Calculated properties

- bobierrite (Mg3(PO4)2·8H2O): r2SCAN+rVV10 H 1s electron count per atom (filled states) 0.4, centroid of the occupied H 1s PDOS (E_VBM = 0) -6.79 eV, P 3p electron count per atom (filled states) 1.0, centroid of the occupied P 3p PDOS (E_VBM = 0) -4.60 eV, O 2p electron count per atom (filled states) 5.1, centroid of the occupied O 2p PDOS (E_VBM = 0) -3.07 eV
- Ta3Mn2Ru in P4/mmm: r2SCAN meta-GGA Ta 5d electron count per atom (filled states) 3.9, centre of gravity of the occupied Ta 5d states with respect to the Fermi energy -3.45 eV, Mn 3d electron count per atom (filled states) 6.0, centre of gravity of the occupied Mn 3d states with respect to the Fermi energy -2.42 eV, Ru 4d electron count per atom (filled states) 7.3, centre of gravity of the occupied Ru 4d states with respect to the Fermi energy -3.82 eV
- cubic intermetallic TmRuGa3 in Pm-3m: r2SCAN meta-GGA Ga 4p electron count per atom (filled states) 2.0, centre of gravity of the occupied Ga 4p states with respect to the Fermi energy -3.37 eV
- CdCoPuO6 in P-31c: r2SCAN+U Pu 5f electron count per atom (filled states) 4.7, centroid of the occupied Pu 5f PDOS (E_VBM = 0) -2.33 eV, O 2p electron count per atom (filled states) 4.6, centroid of the occupied O 2p PDOS (E_VBM = 0) -2.98 eV
- orthorhombic intermetallic Y6Cu2Zn in Immm: r2SCAN meta-GGA Y 4d electron count per atom (filled states) 2.2, centre of gravity of the occupied Y 4d states with respect to the Fermi energy -1.29 eV, Cu 3d electron count per atom (filled states) 9.7, centre of gravity of the occupied Cu 3d states with respect to the Fermi energy -3.44 eV, Zn 3d electron count per atom (filled states) 9.9, centre of gravity of the occupied Zn 3d states with respect to the Fermi energy -6.94 eV
- orthorhombic intermetallic La3CoGa10 in Pmmm: r2SCAN meta-GGA Ga 4s electron count per atom (filled states) 1.0, centre of gravity of the occupied Ga 4s states with respect to the Fermi energy -6.62 eV, Ga 4p electron count per atom (filled states) 2.1, centre of gravity of the occupied Ga 4p states with respect to the Fermi energy -2.96 eV
- orthorhombic strontium platinum antimonide (Sr3Pt4Sb4) in Immm: r2SCAN+rVV10 Pt 5d electron count per atom (filled states) 9.3, centre of gravity of the occupied Pt 5d states with respect to the Fermi energy -3.31 eV, Sb 5s electron count per atom (filled states) 1.7, centre of gravity of the occupied Sb 5s states with respect to the Fermi energy -10.02 eV, Sb 5p electron count per atom (filled states) 3.8, centre of gravity of the occupied Sb 5p states with respect to the Fermi energy -3.48 eV
- monoclinic C6H6N4O in P21/c: r2SCAN+rVV10 N 2p electron count per atom (filled states) 3.7, centroid of the occupied N 2p PDOS (E_VBM = 0) -5.32 eV
- tetragonal YPtAsO in P4/nmm: r2SCAN meta-GGA Y 4d electron count per atom (filled states) 1.3, centre of gravity of the occupied Y 4d states with respect to the Fermi energy -4.78 eV, Pt 5d electron count per atom (filled states) 8.8, centre of gravity of the occupied Pt 5d states with respect to the Fermi energy -4.22 eV, As 4s electron count per atom (filled states) 1.7, centre of gravity of the occupied As 4s states with respect to the Fermi energy -12.17 eV
- tetragonal zirconium tantalum ruthenium boride (Zr2TaRu5B2) in P4/mbm: r2SCAN meta-GGA Zr 4d electron count per atom (filled states) 2.8, centre of gravity of the occupied Zr 4d states with respect to the Fermi energy -2.60 eV, Ta 5d electron count per atom (filled states) 3.7, centre of gravity of the occupied Ta 5d states with respect to the Fermi energy -2.90 eV, Ru 4d electron count per atom (filled states) 7.3, centre of gravity of the occupied Ru 4d states with respect to the Fermi energy -2.70 eV
- tetragonal intermetallic NiZn4 in I4/m: r2SCAN meta-GGA Ni 3d electron count per atom (filled states) 9.1, centre of gravity of the occupied Ni 3d states with respect to the Fermi energy -1.89 eV, Zn 3d electron count per atom (filled states) 10, centre of gravity of the occupied Zn 3d states with respect to the Fermi energy -7.94 eV
- rhombohedral silver niobium oxide (AgNbO3) in R-3: r2SCAN meta-GGA Ag 4d electron count per atom (filled states) 9.9, centroid of the occupied Ag 4d PDOS (E_VBM = 0) -1.31 eV, Nb 4d electron count per atom (filled states) 2.5, centroid of the occupied Nb 4d PDOS (E_VBM = 0) -4.50 eV, O 2p electron count per atom (filled states) 4.9, centroid of the occupied O 2p PDOS (E_VBM = 0) -3.33 eV
- tetragonal intermetallic Sr2Pd3ZnGa4 in P-4m2: r2SCAN meta-GGA Ga 4p electron count per atom (filled states) 2.4, centre of gravity of the occupied Ga 4p states with respect to the Fermi energy -2.57 eV
- Pt2AgIn in Cmmm: r2SCAN meta-GGA In 5p electron count per atom (filled states) 2.2, centre of gravity of the occupied In 5p states with respect to the Fermi energy -4.51 eV
- cubic zirconium nickel antimonide (ZrNiSb) in F-43m: r2SCAN meta-GGA Sb 5p electron count per atom (filled states) 3.7, centre of gravity of the occupied Sb 5p states with respect to the Fermi energy -4.70 eV
- Pt2RhS6 in C2/m: r2SCAN+rVV10 Pt 5d electron count per atom (filled states) 8.2, centre of gravity of the occupied Pt 5d states with respect to the Fermi energy -4.10 eV, Rh 4d electron count per atom (filled states) 7.7, centre of gravity of the occupied Rh 4d states with respect to the Fermi energy -2.54 eV, S 3p electron count per atom (filled states) 4.3, centre of gravity of the occupied S 3p states with respect to the Fermi energy -3.34 eV
- hexagonal intermetallic Nb2Fe3Zn in P63/mmc: r2SCAN meta-GGA Nb 4d electron count per atom (filled states) 4.5, centre of gravity of the occupied Nb 4d states with respect to the Fermi energy -2.23 eV, Fe 3d electron count per atom (filled states) 6.8, centre of gravity of the occupied Fe 3d states with respect to the Fermi energy -2.62 eV, Zn 3d electron count per atom (filled states) 9.9, centre of gravity of the occupied Zn 3d states with respect to the Fermi energy -7.44 eV
- monoclinic thallium copper scandium selenide (TlCuScSe3) in P21/m: r2SCAN+rVV10 Tl 6s electron count per atom (filled states) 1.9, centre of gravity of the occupied Tl 6s states with respect to the Fermi energy -4.32 eV, Tl 6p electron count per atom (filled states) 1.0, Cu 3d electron count per atom (filled states) 9.6, centre of gravity of the occupied Cu 3d states with respect to the Fermi energy -2.45 eV, Sc 3d electron count per atom (filled states) 1.7
- tetragonal intermetallic La2Rh4CuSn3 in P-4m2: r2SCAN meta-GGA Cu 3d electron count per atom (filled states) 9.7, centre of gravity of the occupied Cu 3d states with respect to the Fermi energy -2.59 eV, Sn 5s electron count per atom (filled states) 1.3, centre of gravity of the occupied Sn 5s states with respect to the Fermi energy -7.99 eV, Sn 5p electron count per atom (filled states) 2.6, centre of gravity of the occupied Sn 5p states with respect to the Fermi energy -3.10 eV
- rhombohedral yttrium bismuth nickel oxide (YBi2NiO6) in R3: r2SCAN+U Ni 3d electron count per atom (filled states) 8.2, centroid of the occupied Ni 3d PDOS (E_VBM = 0) -3.03 eV, O 2p electron count per atom (filled states) 5.0, centroid of the occupied O 2p PDOS (E_VBM = 0) -2.87 eV
- tetragonal gold indium silicide (Au5InSi) in P4/mmm: r2SCAN meta-GGA Si 3p electron count per atom (filled states) 3.1, centre of gravity of the occupied Si 3p states with respect to the Fermi energy -4.90 eV
- triclinic C19H11Cl2CuN3OS2 in P-1: r2SCAN+rVV10 N 2p electron count per atom (filled states) 3.5, centroid of the occupied N 2p PDOS (E_VBM = 0) -5.20 eV, H 1s electron count per atom (filled states) 0.7, centroid of the occupied H 1s PDOS (E_VBM = 0) -6.41 eV, S 3p electron count per atom (filled states) 3.7, centroid of the occupied S 3p PDOS (E_VBM = 0) -4.33 eV
- TmPtSn in P-62m: r2SCAN meta-GGA Tm 5d electron count per atom (filled states) 2.1, centre of gravity of the occupied Tm 5d states with respect to the Fermi energy -2.97 eV, Pt 5d electron count per atom (filled states) 9.0, centre of gravity of the occupied Pt 5d states with respect to the Fermi energy -3.84 eV, Sn 5s electron count per atom (filled states) 1.3, centre of gravity of the occupied Sn 5s states with respect to the Fermi energy -8.16 eV
- CsH2 in C2/m: r2SCAN meta-GGA Cs 5p electron count per atom (filled states) 6.0, centroid of the occupied Cs 5p PDOS (E_VBM = 0) -8.35 eV, H 1s electron count per atom (filled states) 1.3, centroid of the occupied H 1s PDOS (E_VBM = 0) -2.79 eV